DD-r2SCAN run on c-boron nitride, carbon-on-nitrogen substitution paired with an oxygen-on-nitrogen substitution (C_N–O_N), most stable configuration of each charge state (remark: not checked against measurements) finished: transition level above valence band (+1/0) = 0.66 eV, pressure coefficient of the transition level's height above the valence band (+1/0) = -2 meV/GPa, pressure coefficient of the transition level's depth below the conduction band (+1/0) = 6 meV/GPa
r2SCAN+rVV10//rev-vdW-DF2 run on the reaction SiCl2* → SiCl* + Cl* on Si-terminated Mo3Si(110) (remark: not checked against measurements) finished: reaction energy (each species adsorbed separately) = -0.02 eV
ωB97X-D3(BJ) run on gaseous NiO(OH)⁻, triplet, anion of: hydroxooxonickel finished: zero-point energy = 0.389 eV
CCSD(T)//ωB97X-D3(BJ) run on the gas-phase dissociative ionization e⁻ + BFBr → BBr + F⁺ + 2 e⁻ (remark: not checked against measurements) finished: thermochemical threshold energy at 0 K = 22.68 eV
r2SCAN run on amorphous In-Zn mixed oxide with a molar In-to-Zn ratio of 1:3, O atom (bonded to 1 In and 3 Zn; 2.91 Å from the defect) at an O vacancy holding one H (charge -1; as H on metal; the missing O was bonded to 3 In and 1 Zn; nearest metals In at 1.7 Å, Zn at 2.0 Å, Zn at 2.2 Å, Zn at 2.7 Å and Zn at 3.0 Å) (remark: not checked against measurements; a learned potential made the glass; it may ionize in a larger cell; metals trap two of the electrons, and in HSE06 such forms are almost never as stable as charge +1; without the cell's charged background, about 0.2 eV higher per unit of positive charge; with the core hole its sign may differ) finished: initial-state O 1s binding-energy shift (relative to its element's mean in the defect-free film) = -0.51 eV, initial-state O 1s binding-energy shift (relative to the same atom without the defect) = -0.15 eV
RPBE//rev-vdW-DF2 run on loss of a C atom from CCHCHC* to give CHCHC* + C* on an Al-terminated θ-CuAl2(001) slab (remark: not checked against measurements) finished: reaction energy (each species adsorbed separately) = 0.10 eV
ωB97X-D3(BJ) run on gaseous ZrO2, name: zirconium dioxide finished: Hirshfeld charge on the Zr atom = 1.04 e, Hirshfeld charge on each O atom = -0.52 e
rev-vdW-DF2 run on bare Cu(111) substrate, ordered monolayer of the sulfonic acid C4H10O3S (R-SO3H → RSO3* + ½ H2, R = butyl), packing density 5.21 molecules/nm², 2 per supercell finished: number of gauche bonds in the tails = 0 per cell, mean number of bonds to the surface = 2.5 per molecule, mean bond length from the molecule's O to the surface's Cu = 2.09 Å
rev-vdW-DF2 run on α-cristobalite SiO2(101) with 4.9 single silanols per nm², band of the Hf-O stretch of OH bonded to Hf (mixed with the Zr-O stretch of O bonded to Hf and Zr; one mode per cell) at the reacting site after the step Hf-O-H* + ZrCl4 → Hf-O-ZrCl3* + HCl (earlier: HfCl4 binds at O-H and loses Cl as HCl, then H2O replaces the grafted group's Cl with OH, releasing HCl (three times)), 1.6 nm² cell (remark: not checked against measurements; the product may have lower forms) finished: infrared intensity (per cell, field normal to the surface) = 7.4 km/mol
DD-r2SCAN run on monoclinic ZrO2 (P21/c), Al on Zr's site, net spin 1 μB at charge 0 and 0 μB at charge -1 (remark: the same atoms are lower as another defect; from an extrapolated curve; such barriers missed their lab check, and real ones can be far lower) finished: Marcus capture barrier (electron capture at charge 0) = 1.79 eV
RPBE + transition-state theory with r2SCAN vibrations run on Re2Al (I4/mmm, No. 139), stoichiometric composition (remark: the same calculation in r2SCAN missed its lab check on diffusion in compounds; a lower path may exist) finished: Arrhenius activation energy at 300 °C of the net-transport (not tracer) diffusivity of whole formula units (in the basal plane) = 5.05 eV, log10 of the net-transport (not tracer) diffusivity of whole formula units in cm²/s at 100 °C (in the basal plane) = -67.2, log10 of the net-transport (not tracer) diffusivity of whole formula units in cm²/s at 300 °C (in the basal plane) = -43.4, log10 of the net-transport (not tracer) diffusivity of whole formula units in cm²/s at 400 °C (in the basal plane) = -36.8
transition-state theory on rev-vdW-DF2//r2SCAN+rVV10 run on stepped H-terminated 4H-SiC(0001) surface with bilayer-high steps, reaction H* + H* → H2(g) (recombinative desorption) at an atom of a step's edge and the lower terrace's nearest (C-H and Si-H), 2.62 nm² supercell (remark: r2SCAN+rVV10 missed its lab check on barriers) finished: log10 of the rate constant of crossing the barrier in s⁻¹ (1100 °C) = 1.6, log10 of the rate constant of crossing the barrier in s⁻¹ (1350 °C) = 3.7, log10 of the rate constant of crossing the barrier in s⁻¹ (1600 °C) = 5.2